formula & case & method & remark & minimum single-hop barrier for vacancy migration, q = +2 [eV] \\
\hline
an O vacancy in amorphous InGaZnO4 & mean over 6 sites with 1 In + 1 Ga + 1 Zn around the O site & HSE & a learned potential made the glass; not checked against measurements & 0.60 \\